Simulation summary

The Sn-N pair (Sn_{Hf}–Nᵢ) in monoclinic HfO₂ (P2₁/c, monoclinic) (charge +2, spin 1/2, about C1 symmetry, nucleus: O with 1 N at 1.34 Å and 2 Hf at 2.19 to 2.26 Å, 1.34 Å from the atom with the most spin) was studied in r²SCAN on HSE06 geometries, where its quadrupole coupling eQVzz/h of ¹⁷O equals -11.3 MHz and its net spin on the atom (in its Voronoi cell) equals 0.149 electrons.
Within ωB97M-V/SMD//B3LYP-D4, the fifth transition state in the aqueous cleavage of the Si-N bond of Si(NHSiH3)(NH2)2-NHSiH3 (a cluster model of silicon nitride) by two HF (3 further explicit waters, etchant at 1 mol/L, its parts already together, associative path; at this point: H transfer) is found to have a Si-N Wiberg bond order (bond to the leaving group) of 0.45, an intrinsic atomic orbital charge on the central Si of 1.80 e and an intrinsic atomic orbital charge on the leaving N of -0.92 e.
Within DFT (r2SCAN), an In atom (bonded to 6 O; 2.90 Å from the defect) at an O vacancy holding two H (charge +2; as one H on metal and a hydroxyl; the missing O was bonded to 3 Ga; nearest metals Ga at 1.8 Å, Ga at 2.3 Å, Ga at 2.7 Å, Ga at 3.0 Å and Ga at 3.0 Å) in In-Ga-O in the amorphous phase (In:Ga at. ratio 1:2) (remark: such values missed their lab check, which had only other elements; a learned potential made the glass) is found to have a quadrupole coupling C_Q of ¹¹⁵In of -231 MHz and a field-gradient asymmetry η of 0.83.
gaseous La(OH) (name: hydroxolanthanum) was studied in binary-encounter-Bethe (BEB) theory on G0W0 levels//ωB97X-D3(BJ) (remark: not checked against measurements), where its total electron-impact ionization cross section at 50 eV equals 10.4 Å², its total electron-impact ionization cross section at 70 eV equals 10.0 Å², its total electron-impact ionization cross section at 100 eV equals 9.13 Å², its total electron-impact ionization cross section at 200 eV equals 6.76 Å², its total electron-impact ionization cross section at 500 eV equals 3.82 Å² and its total electron-impact ionization cross section at 1000 eV equals 2.29 Å².
Within PBEsol on HSE06 geometries, an O vacancy with 2 N in place of 2 O beside it (charge 0; 0.2 Å into the amorphous InGa3Zn2O8 from the interface; nearest its centre are N at 1.2 Å, Ga at 1.2 Å and Hf at 1.8 Å) in a stack of amorphous HfO₂ on an amorphous InGa₃Zn₂O₈ substrate (remark: atoms' shifts narrowly missed their lab check; one small model of the interface; includes a wider rearrangement of the stack; atoms move off their sites) is found to have an initial-state O 1s binding-energy shift caused by the defect (one atom 4.6 Å from the defect's centre) of -0.31 eV.
The Ti-F pair (Ti_{Si}–Fᵢ) in 4H-SiC (lowest-energy structure taken separately for each charge) was studied in DD-r²SCAN (remark: not checked against measurements), where its relaxation volume (charge +1, Fermi level at the valence band top) equals 15.0 Å³, its relaxation volume (charge +1, Fermi level at the conduction band bottom) equals 15.5 Å³, its slope of the formation energy with tensile biaxial strain in the (001) plane (charge +1, Fermi level at the valence band top) equals -332 meV/% and its slope of the formation energy with tensile strain under uniaxial stress along [100] (charge +1, Fermi level at the valence band top) equals -133 meV/%.
A substitutional Ca impurity at the Zr site in ZrN (Fm-3m, cubic) (element-rich limits at μ_i = μ_i(pure element) or where a vacancy formation energy reaches zero, other compounds neglected) was studied in optB86b-vdW on r²SCAN geometries (remark: not checked against measurements), where its solution energy (Zr-rich, Ca from bulk Ca) equals 0.45 eV and its solution energy (N-rich, Ca from bulk Ca) equals -2.37 eV.
An O atom (bonded to 4 In; 3.00 Å from the defect) at interstitial H (charge -1; as a hydroxyl; nearest metals Zn at 2.5 Å, Zn at 2.7 Å, In at 2.8 Å, In at 2.8 Å and In at 2.9 Å) in In-Zn-O in the amorphous phase (In:Zn at. ratio 5:1) was studied in DFT (r2SCAN) (remark: not checked against measurements; a learned potential made the glass; it may ionize in a larger cell; metals trap two of the electrons, and in HSE06 such forms are almost never as stable as charge +1; without the cell's charged background, about 0.2 eV higher per unit of positive charge; with the core hole its sign may differ), where its initial-state O 1s binding-energy shift (relative to its element's mean in the defect-free film) equals 0.20 eV and its initial-state O 1s binding-energy shift (relative to the same atom without the defect) equals -0.02 eV.
Within r²SCAN+rVV10, Pca2₁ Hf₀.₅Zr₀.₅O₂ with 6.25% K on cation sites, compensated by vacancies on 4.69% of O sites (σ = 0, single SQS configuration, Hf₁₅Zr₁₅K₂O₆₁) (remark: a more distorted form of the stress-free polar phase is lower) is found to have an effective coordination number of K of 6.3, a mean bond length of K of 2.600 Å, an effective coordination number of Hf of 6.6, a mean bond length of Hf of 2.124 Å, an effective coordination number of Zr of 6.3 and a mean bond length of Zr of 2.131 Å.
Within r²SCAN-D4/SMD//B3LYP-D4, the aqueous-phase reaction of NH₂O⁻ with GeH(GeH₃)₂-GeH₃ (Ge cluster model) that breaks the Ge-Ge bond (3 extra explicit H2O, [etchant] = 1 M, direct route, no adduct) (remark: this method missed its lab check) is found to have a Gibbs energy of the reactant complex relative to the separated reactants (25 °C) of 24.7 kJ/mol, a Gibbs energy of the intermediate relative to the separated reactants (with the bond broken and a new group on the center, 25 °C) of 85.6 kJ/mol, a Gibbs energy of the second transition state relative to the separated reactants (H transfer, 25 °C) of 118.2 kJ/mol and a Gibbs energy of the product complex relative to the separated reactants (25 °C) of 49.3 kJ/mol.
the addition OsO₄(g) + HBr(g) → OsO₃(OH)Br(g) was studied in transition-state theory with Eckart tunneling on CCSD(T)//ωB97X-D3(BJ) (remark: not checked against measurements; may be far slower at low pressure; its basis overbinds saddles with such heavy atoms, so the barrier is probably too low), where its log10 of the rate constant in cm³ molecule⁻¹ s⁻¹ (100 °C, high-pressure limit) equals -24.1, its log10 of the rate constant in cm³ molecule⁻¹ s⁻¹ (200 °C, high-pressure limit) equals -21.7, its log10 of the rate constant in cm³ molecule⁻¹ s⁻¹ (300 °C, high-pressure limit) equals -20.0 and its log10 of the rate constant in cm³ molecule⁻¹ s⁻¹ (400 °C, high-pressure limit) equals -18.8.
Within DLPNO-CCSD(T)/CBS//B3LYP-D4 plus ωB97M-V/SMD solvation, the aqueous cleavage of the Si-P bond of SiH2(OH)-PH2 (a cluster model of phosphorus-doped silicon) by water (helped by NH3) (1 M etchant, 3 more waters treated explicitly, associative channel) (remark: this method missed its lab check; the change with temperature is unreliable) is found to have a log10 of the Eyring rate per bond in s⁻¹ (80 °C, 1 mol/L of etchant) of 2.4.